CoB (Pnma), r2SCAN-relaxed structure, b < c < a / LAK + Boltzmann transport with a constant mean free path (remark: not checked against measurements; it has a gap, or nearly one, in some functional, so may be no metal) / transverse orbital magnetoresistance ratio averaged over three axes for field times mean free path of 100 T nm 2.2 % / transverse orbital magnetoresistance ratio averaged over three axes for field times mean free path of 1000 T nm 110 % / longitudinal orbital MR ratio [ρ(B) − ρ(0)]/ρ(0) at Bℓ = 100 T nm, three-axis mean 0.51 % / longitudinal orbital MR ratio [ρ(B) − ρ(0)]/ρ(0) at Bℓ = 1000 T nm, three-axis mean 13 %
Zr3O (R32), r2SCAN-optimized geometry / r2SCAN+SOC + Boltzmann transport with a constant mean free path (remark: not checked against measurements) / transverse orbital magnetoresistance ratio averaged over three axes for field times mean free path of 100 T nm 4.3 % / transverse orbital magnetoresistance ratio averaged over three axes for field times mean free path of 1000 T nm 97 % / longitudinal orbital MR ratio [ρ(B) − ρ(0)]/ρ(0) at Bℓ = 100 T nm, three-axis mean 1.9 % / longitudinal orbital MR ratio [ρ(B) − ρ(0)]/ρ(0) at Bℓ = 1000 T nm, three-axis mean 28 %
filled Re3B-type V3PN, structure optimized with r2SCAN, axes chosen so that b > c > a / HSE06 + Boltzmann transport with a constant mean free path (remark: not checked against measurements) / transverse orbital magnetoresistance ratio averaged over three axes for field times mean free path of 100 T nm 0.98 % / transverse orbital magnetoresistance ratio averaged over three axes for field times mean free path of 1000 T nm 32 % / longitudinal orbital MR ratio [ρ(B) − ρ(0)]/ρ(0) at Bℓ = 100 T nm, three-axis mean 0.31 % / longitudinal orbital MR ratio [ρ(B) − ρ(0)]/ρ(0) at Bℓ = 1000 T nm, three-axis mean 8.0 %
L12 TaRh3 (Pm-3m), r2SCAN-optimized geometry / PBEsol + Boltzmann transport with a constant mean free path (remark: not checked against measurements) / transverse orbital magnetoresistance ratio averaged over three axes for field times mean free path of 100 T nm 0.33 % / transverse orbital magnetoresistance ratio averaged over three axes for field times mean free path of 1000 T nm 21 % / longitudinal orbital MR ratio [ρ(B) − ρ(0)]/ρ(0) at Bℓ = 100 T nm, three-axis mean 0.069 % / longitudinal orbital MR ratio [ρ(B) − ρ(0)]/ρ(0) at Bℓ = 1000 T nm, three-axis mean 1.6 %
Au2Al (Pnma), structure optimized with r2SCAN, axes chosen so that c > a > b / r2SCAN+SOC + Boltzmann transport with a constant mean free path (remark: not checked against measurements) / transverse orbital magnetoresistance ratio averaged over three axes for field times mean free path of 100 T nm 4.5 % / transverse orbital magnetoresistance ratio averaged over three axes for field times mean free path of 1000 T nm 88 % / longitudinal orbital MR ratio [ρ(B) − ρ(0)]/ρ(0) at Bℓ = 100 T nm, three-axis mean 1.6 % / longitudinal orbital MR ratio [ρ(B) − ρ(0)]/ρ(0) at Bℓ = 1000 T nm, three-axis mean 26 %
La3V2N6 (I4/mmm), r2SCAN structure / HSE06 + Boltzmann transport with a constant mean free path (remark: not checked against measurements) / transverse orbital magnetoresistance ratio averaged over three axes for field times mean free path of 100 T nm 0.47 % / transverse orbital magnetoresistance ratio averaged over three axes for field times mean free path of 1000 T nm 31 % / longitudinal orbital MR ratio [ρ(B) − ρ(0)]/ρ(0) at Bℓ = 100 T nm, three-axis mean 0.32 % / longitudinal orbital MR ratio [ρ(B) − ρ(0)]/ρ(0) at Bℓ = 1000 T nm, three-axis mean 16 %
Mg2Hg (Pnma), r2SCAN structure, axes b < a < c / HSE06 + Boltzmann transport with a constant mean free path (remark: not checked against measurements) / transverse orbital magnetoresistance ratio averaged over three axes for field times mean free path of 100 T nm 5.0 % / transverse orbital magnetoresistance ratio averaged over three axes for field times mean free path of 1000 T nm 88 % / longitudinal orbital MR ratio [ρ(B) − ρ(0)]/ρ(0) at Bℓ = 100 T nm, three-axis mean 2.7 % / longitudinal orbital MR ratio [ρ(B) − ρ(0)]/ρ(0) at Bℓ = 1000 T nm, three-axis mean 38 %
CaNi12B6 (R-3m), r2SCAN-optimized geometry / LAK + Boltzmann transport with a constant mean free path (remark: not checked against measurements) / transverse orbital magnetoresistance ratio averaged over three axes for field times mean free path of 100 T nm 2.4 % / transverse orbital magnetoresistance ratio averaged over three axes for field times mean free path of 1000 T nm 49 % / longitudinal orbital MR ratio [ρ(B) − ρ(0)]/ρ(0) at Bℓ = 100 T nm, three-axis mean 1.2 % / longitudinal orbital MR ratio [ρ(B) − ρ(0)]/ρ(0) at Bℓ = 1000 T nm, three-axis mean 23 %
WBe12 (I4/mmm), r2SCAN-optimized geometry / LAK + Boltzmann transport with a constant mean free path (remark: not checked against measurements) / transverse orbital magnetoresistance ratio averaged over three axes for field times mean free path of 100 T nm 3.4 % / transverse orbital magnetoresistance ratio averaged over three axes for field times mean free path of 1000 T nm 76 % / longitudinal orbital MR ratio [ρ(B) − ρ(0)]/ρ(0) at Bℓ = 100 T nm, three-axis mean 1.4 % / longitudinal orbital MR ratio [ρ(B) − ρ(0)]/ρ(0) at Bℓ = 1000 T nm, three-axis mean 19 %
Y3ReB7 (Cmcm), structure optimized with r2SCAN, axes chosen so that b > c > a / LAK + Boltzmann transport with a constant mean free path (remark: not checked against measurements) / transverse orbital magnetoresistance ratio averaged over three axes for field times mean free path of 100 T nm 2.8 % / transverse orbital magnetoresistance ratio averaged over three axes for field times mean free path of 1000 T nm 77 % / longitudinal orbital MR ratio [ρ(B) − ρ(0)]/ρ(0) at Bℓ = 100 T nm, three-axis mean 1.4 % / longitudinal orbital MR ratio [ρ(B) − ρ(0)]/ρ(0) at Bℓ = 1000 T nm, three-axis mean 27 %
Na2CdPb (F-43m), r2SCAN-optimized geometry / LAK + Boltzmann transport with a constant mean free path (remark: not checked against measurements) / transverse orbital magnetoresistance ratio averaged over three axes for field times mean free path of 100 T nm 4.5 % / transverse orbital magnetoresistance ratio averaged over three axes for field times mean free path of 1000 T nm 180 % / longitudinal orbital MR ratio [ρ(B) − ρ(0)]/ρ(0) at Bℓ = 100 T nm, three-axis mean 4.0 % / longitudinal orbital MR ratio [ρ(B) − ρ(0)]/ρ(0) at Bℓ = 1000 T nm, three-axis mean 87 %
NbNiGe (Pnma), structure optimized with r2SCAN, axes chosen so that c > a > b / r2SCAN+SOC + Boltzmann transport with a constant mean free path (remark: not checked against measurements) / transverse orbital magnetoresistance ratio averaged over three axes for field times mean free path of 100 T nm 2.9 % / transverse orbital magnetoresistance ratio averaged over three axes for field times mean free path of 1000 T nm 59 % / longitudinal orbital MR ratio [ρ(B) − ρ(0)]/ρ(0) at Bℓ = 100 T nm, three-axis mean 1.1 % / longitudinal orbital MR ratio [ρ(B) − ρ(0)]/ρ(0) at Bℓ = 1000 T nm, three-axis mean 16 %
body-centered cubic Mo, r2SCAN-optimized geometry / r2SCAN + Boltzmann transport with a constant mean free path (remark: not checked against measurements) / transverse orbital magnetoresistance ratio averaged over three axes for field times mean free path of 100 T nm 0.68 % / transverse orbital magnetoresistance ratio averaged over three axes for field times mean free path of 1000 T nm 26 % / longitudinal orbital MR ratio [ρ(B) − ρ(0)]/ρ(0) at Bℓ = 100 T nm, three-axis mean 0.056 % / longitudinal orbital MR ratio [ρ(B) − ρ(0)]/ρ(0) at Bℓ = 1000 T nm, three-axis mean 1.3 %
LuRhSn (P-62m), r2SCAN-optimized geometry / LAK + Boltzmann transport with a constant mean free path (remark: not checked against measurements) / transverse orbital magnetoresistance ratio averaged over three axes for field times mean free path of 100 T nm 1.0 % / transverse orbital magnetoresistance ratio averaged over three axes for field times mean free path of 1000 T nm 25 % / longitudinal orbital MR ratio [ρ(B) − ρ(0)]/ρ(0) at Bℓ = 100 T nm, three-axis mean 0.37 % / longitudinal orbital MR ratio [ρ(B) − ρ(0)]/ρ(0) at Bℓ = 1000 T nm, three-axis mean 7.6 %
Pd15P2 (R-3), r2SCAN-optimized geometry / HSE06 + Boltzmann transport with a constant mean free path (remark: not checked against measurements) / transverse orbital magnetoresistance ratio averaged over three axes for field times mean free path of 100 T nm 4.2 % / transverse orbital magnetoresistance ratio averaged over three axes for field times mean free path of 1000 T nm 86 % / longitudinal orbital MR ratio [ρ(B) − ρ(0)]/ρ(0) at Bℓ = 100 T nm, three-axis mean 2.3 % / longitudinal orbital MR ratio [ρ(B) − ρ(0)]/ρ(0) at Bℓ = 1000 T nm, three-axis mean 36 %
Hf2SnC MAX phase (P63/mmc), r2SCAN structure / HSE06 + Boltzmann transport with a constant mean free path (remark: not checked against measurements) / transverse orbital magnetoresistance ratio averaged over three axes for field times mean free path of 100 T nm 0.65 % / transverse orbital magnetoresistance ratio averaged over three axes for field times mean free path of 1000 T nm 23 % / longitudinal orbital MR ratio [ρ(B) − ρ(0)]/ρ(0) at Bℓ = 100 T nm, three-axis mean 0.27 % / longitudinal orbital MR ratio [ρ(B) − ρ(0)]/ρ(0) at Bℓ = 1000 T nm, three-axis mean 6.6 %
Ni3S2 (R32), r2SCAN structure / HSE06 + Boltzmann transport with a constant mean free path (remark: not checked against measurements) / transverse orbital magnetoresistance ratio averaged over three axes for field times mean free path of 100 T nm 0.32 % / transverse orbital magnetoresistance ratio averaged over three axes for field times mean free path of 1000 T nm 15 % / longitudinal orbital MR ratio [ρ(B) − ρ(0)]/ρ(0) at Bℓ = 100 T nm, three-axis mean 0.12 % / longitudinal orbital MR ratio [ρ(B) − ρ(0)]/ρ(0) at Bℓ = 1000 T nm, three-axis mean 6.5 %
A15 Nb3Rh, r2SCAN-optimized geometry / PBEsol + Boltzmann transport with a constant mean free path (remark: not checked against measurements) / transverse orbital magnetoresistance ratio averaged over three axes for field times mean free path of 100 T nm 2.2 % / transverse orbital magnetoresistance ratio averaged over three axes for field times mean free path of 1000 T nm 36 % / longitudinal orbital MR ratio [ρ(B) − ρ(0)]/ρ(0) at Bℓ = 100 T nm, three-axis mean 1.0 % / longitudinal orbital MR ratio [ρ(B) − ρ(0)]/ρ(0) at Bℓ = 1000 T nm, three-axis mean 11 %
Hf2Zn (I4/mmm), r2SCAN-optimized geometry / LAK + Boltzmann transport with a constant mean free path (remark: not checked against measurements) / transverse orbital magnetoresistance ratio averaged over three axes for field times mean free path of 100 T nm 0.72 % / transverse orbital magnetoresistance ratio averaged over three axes for field times mean free path of 1000 T nm 30 % / longitudinal orbital MR ratio [ρ(B) − ρ(0)]/ρ(0) at Bℓ = 100 T nm, three-axis mean 0.34 % / longitudinal orbital MR ratio [ρ(B) − ρ(0)]/ρ(0) at Bℓ = 1000 T nm, three-axis mean 16 %
antiperovskite La3InC, r2SCAN-optimized geometry / r2SCAN + Boltzmann transport with a constant mean free path (remark: not checked against measurements) / transverse orbital magnetoresistance ratio averaged over three axes for field times mean free path of 100 T nm 5.7 % / transverse orbital magnetoresistance ratio averaged over three axes for field times mean free path of 1000 T nm 110 % / longitudinal orbital MR ratio [ρ(B) − ρ(0)]/ρ(0) at Bℓ = 100 T nm, three-axis mean 2.9 % / longitudinal orbital MR ratio [ρ(B) − ρ(0)]/ρ(0) at Bℓ = 1000 T nm, three-axis mean 23 %
YHg (Pm-3m), r2SCAN-optimized geometry / r2SCAN+SOC + Boltzmann transport with a constant mean free path (remark: not checked against measurements) / transverse orbital magnetoresistance ratio averaged over three axes for field times mean free path of 100 T nm 0.60 % / transverse orbital magnetoresistance ratio averaged over three axes for field times mean free path of 1000 T nm 21 % / longitudinal orbital MR ratio [ρ(B) − ρ(0)]/ρ(0) at Bℓ = 100 T nm, three-axis mean 0.14 % / longitudinal orbital MR ratio [ρ(B) − ρ(0)]/ρ(0) at Bℓ = 1000 T nm, three-axis mean 4.3 %
HfBe5 (P6/mmm), r2SCAN-optimized geometry / PBEsol + Boltzmann transport with a constant mean free path (remark: not checked against measurements) / transverse orbital magnetoresistance ratio averaged over three axes for field times mean free path of 100 T nm 1.7 % / transverse orbital magnetoresistance ratio averaged over three axes for field times mean free path of 1000 T nm 70 % / longitudinal orbital MR ratio [ρ(B) − ρ(0)]/ρ(0) at Bℓ = 100 T nm, three-axis mean 0.44 % / longitudinal orbital MR ratio [ρ(B) − ρ(0)]/ρ(0) at Bℓ = 1000 T nm, three-axis mean 6.1 %
LuNiGa4 (Cmcm), r2SCAN structure, axes a < c < b / LAK + Boltzmann transport with a constant mean free path (remark: not checked against measurements) / transverse orbital magnetoresistance ratio averaged over three axes for field times mean free path of 100 T nm 2.5 % / transverse orbital magnetoresistance ratio averaged over three axes for field times mean free path of 1000 T nm 53 % / longitudinal orbital MR ratio [ρ(B) − ρ(0)]/ρ(0) at Bℓ = 100 T nm, three-axis mean 1.5 % / longitudinal orbital MR ratio [ρ(B) − ρ(0)]/ρ(0) at Bℓ = 1000 T nm, three-axis mean 24 %
LiNi2Sn (Fm-3m), r2SCAN-optimized geometry / PBEsol + Boltzmann transport with a constant mean free path (remark: not checked against measurements; the lattice has imaginary phonons at 295 K in one or more functionals) / transverse orbital magnetoresistance ratio averaged over three axes for field times mean free path of 100 T nm 1.0 % / transverse orbital magnetoresistance ratio averaged over three axes for field times mean free path of 1000 T nm 21 % / longitudinal orbital MR ratio [ρ(B) − ρ(0)]/ρ(0) at Bℓ = 100 T nm, three-axis mean 0.12 % / longitudinal orbital MR ratio [ρ(B) − ρ(0)]/ρ(0) at Bℓ = 1000 T nm, three-axis mean 3.8 %
Heusler Ru2NbAl, r2SCAN-optimized geometry / r2SCAN + Boltzmann transport with a constant mean free path (remark: not checked against measurements; its Fermi surface is small, so slight doping could change this greatly; it has a gap, or nearly one, in some functional, so may be no metal) / transverse orbital magnetoresistance ratio averaged over three axes for field times mean free path of 100 T nm 6.3 % / transverse orbital magnetoresistance ratio averaged over three axes for field times mean free path of 1000 T nm 250 % / longitudinal orbital MR ratio [ρ(B) − ρ(0)]/ρ(0) at Bℓ = 100 T nm, three-axis mean 0.98 % / longitudinal orbital MR ratio [ρ(B) − ρ(0)]/ρ(0) at Bℓ = 1000 T nm, three-axis mean 5.8 %
L12 LaPb3, r2SCAN-optimized geometry / HSE06 + Boltzmann transport with a constant mean free path (remark: not checked against measurements) / transverse orbital magnetoresistance ratio averaged over three axes for field times mean free path of 100 T nm 2.8 % / transverse orbital magnetoresistance ratio averaged over three axes for field times mean free path of 1000 T nm 53 % / longitudinal orbital MR ratio [ρ(B) − ρ(0)]/ρ(0) at Bℓ = 100 T nm, three-axis mean 2.0 % / longitudinal orbital MR ratio [ρ(B) − ρ(0)]/ρ(0) at Bℓ = 1000 T nm, three-axis mean 35 %
Nb3S4 (P63/m), r2SCAN-optimized geometry / HSE06 + Boltzmann transport with a constant mean free path (remark: not checked against measurements) / transverse orbital magnetoresistance ratio averaged over three axes for field times mean free path of 100 T nm 1.7 % / transverse orbital magnetoresistance ratio averaged over three axes for field times mean free path of 1000 T nm 83 % / longitudinal orbital MR ratio [ρ(B) − ρ(0)]/ρ(0) at Bℓ = 100 T nm, three-axis mean 0.93 % / longitudinal orbital MR ratio [ρ(B) − ρ(0)]/ρ(0) at Bℓ = 1000 T nm, three-axis mean 35 %
ZrSb (P213), r2SCAN-optimized geometry / LAK + Boltzmann transport with a constant mean free path (remark: not checked against measurements) / transverse orbital magnetoresistance ratio averaged over three axes for field times mean free path of 100 T nm 0.75 % / transverse orbital magnetoresistance ratio averaged over three axes for field times mean free path of 1000 T nm 25 % / longitudinal orbital MR ratio [ρ(B) − ρ(0)]/ρ(0) at Bℓ = 100 T nm, three-axis mean 0.16 % / longitudinal orbital MR ratio [ρ(B) − ρ(0)]/ρ(0) at Bℓ = 1000 T nm, three-axis mean 3.7 %
Bi2Nb3S6 (P63/mcm), r2SCAN-optimized geometry / LAK + Boltzmann transport with a constant mean free path (remark: not checked against measurements) / transverse orbital magnetoresistance ratio averaged over three axes for field times mean free path of 100 T nm 0.91 % / transverse orbital magnetoresistance ratio averaged over three axes for field times mean free path of 1000 T nm 24 % / longitudinal orbital MR ratio [ρ(B) − ρ(0)]/ρ(0) at Bℓ = 100 T nm, three-axis mean 0.13 % / longitudinal orbital MR ratio [ρ(B) − ρ(0)]/ρ(0) at Bℓ = 1000 T nm, three-axis mean 2.2 %
CuAu-type NaBi, r2SCAN-optimized geometry / HSE06 + Boltzmann transport with a constant mean free path (remark: not checked against measurements; without dispersion, so weakly bound layers or chains may lie too far apart; the lattice has imaginary phonons at 295 K in one or more functionals) / transverse orbital magnetoresistance ratio averaged over three axes for field times mean free path of 100 T nm 1.4 % / transverse orbital magnetoresistance ratio averaged over three axes for field times mean free path of 1000 T nm 29 % / longitudinal orbital MR ratio [ρ(B) − ρ(0)]/ρ(0) at Bℓ = 100 T nm, three-axis mean 0.36 % / longitudinal orbital MR ratio [ρ(B) − ρ(0)]/ρ(0) at Bℓ = 1000 T nm, three-axis mean 6.0 %
LiZrSe2 (P-3m1), r2SCAN-optimized geometry / PBEsol + Boltzmann transport with a constant mean free path (remark: not checked against measurements; the lattice has imaginary phonons at 295 K in one or more functionals) / transverse orbital magnetoresistance ratio averaged over three axes for field times mean free path of 100 T nm 0.38 % / transverse orbital magnetoresistance ratio averaged over three axes for field times mean free path of 1000 T nm 18 % / longitudinal orbital MR ratio [ρ(B) − ρ(0)]/ρ(0) at Bℓ = 100 T nm, three-axis mean 0.14 % / longitudinal orbital MR ratio [ρ(B) − ρ(0)]/ρ(0) at Bℓ = 1000 T nm, three-axis mean 9.2 %
CaIrIn4 (Pmma), r2SCAN structure, axes b < c < a / LAK + Boltzmann transport with a constant mean free path (remark: not checked against measurements) / transverse orbital magnetoresistance ratio averaged over three axes for field times mean free path of 100 T nm 1.3 % / transverse orbital magnetoresistance ratio averaged over three axes for field times mean free path of 1000 T nm 41 % / longitudinal orbital MR ratio [ρ(B) − ρ(0)]/ρ(0) at Bℓ = 100 T nm, three-axis mean 0.42 % / longitudinal orbital MR ratio [ρ(B) − ρ(0)]/ρ(0) at Bℓ = 1000 T nm, three-axis mean 8.1 %